| Crystal | Space group | System | experimental value | Functional | Remark | Result |
|---|---|---|---|---|---|---|
| monoclinic Ni3GeS4 | Pc, monoclinic | - | - | PET-OMat-S (machine-learned potential) | - | volume 16.9 Å³ per atom |
| ε-W2C | - | +1.6% strain applied along the [0001] axis | - | r²SCAN | - | mean transverse strain -0.554 % |
| trigonal AlInPAs | P3m1, trigonal | -3% strain applied along the [1-100] axis | - | r²SCAN | - | volume 23.8 Å³ per atom |
| monoclinic Y-Ni-Ga compound Y2Ni2Ga3 | C2/m, monoclinic | - | - | GAM | - | energy of formation -0.59 eV per atom |
| NaCl-type NpS | - | biaxial ε∥ = +0.8%, (001) plane | unstrained NpS (Fm-3m): ordered moment 0.9 μB (for Np, 4.2 K) | HSE | doubtful: the cells may be in different spin or electronic states, so their differences needn't come from the stated change | density of states within about 0.2 eV of the Fermi level 0.897 states/eV per atom; spin polarisation near the Fermi level 65.28 %; largest spin moment on one atom 3.745 μB; energy relative to the unstrained cell -38.67 meV/atom; mean in-plane stress, positive in tension 0.436 GPa |
| tetragonal Fe-Pd-Ni compound FePd3Ni4 | I4/mmm, tetragonal | - | - | PET-OMat-S (machine-learned potential) | - | shear modulus (Hill average) 76.31 GPa; Young's modulus (Hill average) 199.7 GPa; elastic constant C11 241.3 GPa; elastic constant C12 140.6 GPa; elastic constant C13 142.9 GPa; elastic constant C33 225.9 GPa |
| Hg4SSeTe2 | I-4 | +2.4% biaxial strain in the (100) plane | - | r²SCAN | - | lattice constant c 12.92 Å; density 7.611 g/cm³; mean distance to the nearest neighbour 2.677 Å; shortest distance from Hg to its first shell of neighbours 2.603 Å; longest distance from Hg to its first shell of neighbours 2.855 Å; strain normal to the (100) plane -3.568 % |
| LiMnAu2 | Fm-3m | spins up-up-down-down | - | WC | doubtful | energy relative to the parallel start 25.21 meV per Mn atom |
| orthorhombic Pd-Ag compound Pd4Ag5 | Immm, orthorhombic | - | - | EAM (force field) | - | volume 15.9 Å³ per atom |
| orthorhombic SiSeS | Pbcm, orthorhombic | Pbcm-type order, 67% pairs of dissimilar atoms | SiSeS (phase not stated): density 2.63 g/cm³ (orthorhombic, shock-synthesised) | HSE06+D3 | - | density 2.745 g/cm³; mean distance to the nearest neighbour 2.177 Å; lattice constant a 5.688 Å; lattice constant b 10.41 Å; lattice constant c 5.684 Å |
| monoclinic Ti2TaS2Se4 | Cm, monoclinic | - | - | r2SCAN+D3(BJ) | - | mean distance from the Ti site to its 6 nearest neighbours 2.514 Å |
| monoclinic HgInAs (mercury indium arsenide) | C2/m, monoclinic | - | - | MACE-MPA-0 (machine-learned potential) | doubtful | volume 25.8 Å³ per atom |